At the r2SCAN+D3(BJ)-ATM level, a (010)-oriented surface of Cd₂Mg₂S₃Se in #8 (6.2 Å thin film) shows an ionization potential of 6.23 eV.
According to HISS+SOC, a free-standing 2D crystal of Sb₂SeTe₂ in #2 (2L) has an ionization potential of 5.24 eV.
According to MS1, a sheet of Sn4Ge4Se5Te3 in Pm (2 layers) (remark: doubtful) has an ionization potential of 4.19 eV.
At the DFT-LDA level, a (100)-oriented surface of AgYCaS₃ in #11 (14.6 Å thin film) shows an ionization potential of 5.62 eV.
At the PBEsol+D3(BJ) level, the (110) surface of AgAsO3 in C2/m (16.3 Å film) shows an ionization potential of 6.14 eV.
According to HISS+SOC, a (010)-oriented surface of Zn₂SnRb₂Te₄ in #12 (8.9 Å thin film) has an ionization potential of 4.51 eV.
According to HSE12s+SOC, a (100)-oriented surface of CuLuO₃ in #62 (12.2 Å thin film) has an ionization potential of 7.19 eV.
According to r2SCAN meta-GGA, a (112̄0)-oriented surface of ordered In₁.₅Al₀.₅O₃ in #187 (5.1 Å thin film) has an ionization potential of 6.06 eV.
At the MS-B86bl level, a sheet of AsNbO4 in P-1 (2 layers) shows an ionization potential of 6.30 eV.
At the HSE06 hybrid DFT level, a (112̄0)-oriented surface of LaKSSe in #160 (10.8 Å thin film) shows an ionization potential of 4.82 eV.
According to r2SCAN+rVV10, a free-standing 2D crystal of Pt₃SeS₅ in #8 (2L) (remark: doubtful) has an ionization potential of 5.67 eV.
According to mBEEF, a (100)-oriented surface of MgRb₂Cl₂I₂ in #139 (5.1 Å thin film) has an ionization potential of 6.21 eV.